r2SCAN molecular dynamics predicts that one impact of a neutral 50 eV Ar atom on a-SiO2 surface model carrying 1.4 free OH per square nanometre (incident at 75° from the normal, on a line that passes 1.09 Å from O 0.7 Å below the top and 0.87 Å from Si 1.7 Å below the top, slab at 0 K, at the moment of the greatest force on the projectile) (remark: the total energy wasn't well conserved; one trajectory, not a mean; a learned potential made the glass) has a kinetic energy of the projectile of 23.71 eV. r2SCAN molecular dynamics predicts that one impact of a neutral 50 eV Ar atom on Si0.5Ge0.5(100)-p(2×2) (clean, buckled dimers) (incident at 55° from the normal, on a line that passes 0.66 Å from Si 3.0 Å below the top and 1.91 Å from Si 1.8 Å below the top, slab at 0 K, depths below the host's highest atom, negative above it) (remark: one trajectory, not a mean) has a kinetic energy of the projectile (at 0.8 fs) of 50.04 eV, a kinetic energy of the projectile (at 5 fs) of 50.03 eV, a kinetic energy of the projectile (at 9.2 fs) of 49.97 eV, a kinetic energy of the projectile (at 13.4 fs) of 49.77 eV, a kinetic energy of the projectile (at 17.6 fs) of 49.32 eV and a kinetic energy of the projectile (at 21.8 fs) of 48.50 eV. r2SCAN molecular dynamics gives one impact of a neutral 15 eV Ar atom on GaN(0001) at an Cl coverage of 3/4 relative to the outermost Ga atoms (incident along the normal, aimed at a point 0.1 Å from the highest atom, which is Cl, on a line that passes 0.13 Å from Cl 2.1 Å above the top and 0.40 Å from Ga at the top, slab at 0 K, at the moment of the greatest force on the projectile) (remark: the total energy wasn't well conserved; one trajectory, not a mean) a kinetic energy of the projectile of 3.23 eV. r2SCAN molecular dynamics gives one impact of a neutral 25 eV He atom on clean (110)-oriented molybdenum surface (incident along the normal, aimed at a point 0.1 Å from the highest Mo atom, on a line that passes 0.10 Å from Mo at the top and 1.47 Å from Mo 2.1 Å below the top, slab at 0 K, depths below the host's highest atom, negative above it) (remark: one trajectory, not a mean) a kinetic energy of the projectile (at 11.8 fs) of 20.97 eV, a kinetic energy of the projectile (at 13.8 fs) of 21.36 eV and a kinetic energy of the projectile (at 15.9 fs) of 21.49 eV. r2SCAN molecular dynamics gives one impact of a neutral 25 eV Ar atom on bare MgO(100) surface (incident along the normal, aimed at a point 0.1 Å from the highest Mg atom, on a line that passes 0.10 Å from Mg at the top and 0.09 Å from O 2.1 Å below the top, slab at 0 K, at the moment of the greatest force on the projectile) (remark: the total energy wasn't well conserved; one trajectory, not a mean) a kinetic energy of the projectile of 9.70 eV. r2SCAN molecular dynamics gives one impact of a neutral 25 eV He atom on clean (100)-oriented tungsten surface (incident along the normal, on a line that passes 1.45 Å from W at the top and 1.70 Å from W at the top, slab at 0 K, depths below the host's highest atom, negative above it) (remark: one trajectory, not a mean) a kinetic energy of the projectile (at 0.4 fs) of 24.94 eV, a kinetic energy of the projectile (at 2.3 fs) of 24.77 eV, a kinetic energy of the projectile (at 4.1 fs) of 24.36 eV, a kinetic energy of the projectile (at 6 fs) of 23.37 eV, a kinetic energy of the projectile (at 8 fs) of 20.74 eV and a kinetic energy of the projectile (at 10.1 fs) of 17.64 eV.